First-principles data

PBEsol run on RuCoSi4 (R-3m), at 4.5 GPa finished: volume change = -2.264 %
PBE run on ordered Zr0.5Ti0.5N (R-3m, rhombohedral), P = 5 GPa finished: volume change = -1.873 %
PBE+D3(BJ) run on TaSn2S3Se3 (P3m1, trigonal), P = 1 GPa finished: volume change = -2.656 %
PBEsol run on ordered Zr0.75Ti0.25O2 (P-4m2, tetragonal), P = 5 GPa finished: volume change = -2.515 %
PBEsol run on Bi3Sb2Te5 (R-3m, rhombohedral), P = 6 GPa finished: volume change = -10.69 %
PBEsol run on CuIn2PS2 (I-4m2, tetragonal), P = 6 GPa finished: volume change = -6.867 %
PBEsol run on SiGe5 (I-4m2), at 3 GPa finished: volume change = -3.676 %
rev-vdW-DF2 run on AlTiGeN (P-6m2, hexagonal), P = 6 GPa finished: volume change = -9.797 %